Crystal  Symmetry  System  Functional  Remark  Result
TaNb2CO2  Cm  -  SevenNet-l3i5 (machine-learned potential)  -  volume per atom 11.0 Å³/atom
orthorhombic ordered Sn0.125Ge0.875  Amm2  -  DFT (r2SCAN)  -  ΔHf 0.04 eV atom⁻¹
InGa3P4  Pm  -  PBE+D3  -  CBM effective mass 0.11 mₑ
Ga2AlN3  Imm2  -1% uniaxial strain along [010]  DFT (r2SCAN)  without LO-TO splitting  highest phonon wavenumber at q = 0 (without LO–TO splitting) 722 1/cm
trigonal Sr3O2Se  P-3m1  -  WC  -  CBM effective mass 0.46 mₑ
tetragonal TaAl  P4/mmm  -  DFT (r2SCAN)  doubtful  DOS within ~0.2 eV of EF 0.353 states/eV per atom
rhombohedral Ga2PCl  R-3m  -  DFT (PBEsol)  -  volume per atom 19.4 Å³/atom
cubic titanium orthosilicate (TiSiO4)  F-43m  at 5 GPa  PBE+SOC  doubtful  directional harmonic mean hole mass ⟨1/mh*⟩⁻¹ 1.719 mₑ